compound; symmetry; method; remark; result
TiCrP; P6̄2m; r2SCAN meta-GGA; -; formation energy per atom -0.9 eV atom⁻¹
DyBi2O4Br; P4/mmm; r2SCAN meta-GGA; without LO-TO splitting; highest-frequency Γ mode without LO–TO splitting 547 cm^-1